CrInK₂F₆ (space group Pmmn, No. 59) by r2SCAN+U -> energy above hull 65 meV/atom, density 3.28 g/cm³